Task: estimate the r2SCAN meta-GGA result for Se₈S (No. 5).
Answer: volume per atom 29 A^3/atom